First-principles data

iodine(I) bromide (IBr) [P21/c, monoclinic] (under an applied pressure of 2 GPa) was studied in rVV10, where its frequency of the lowest Γ-point optical mode (negative values denote imaginary frequencies) equals 25.74 1/cm.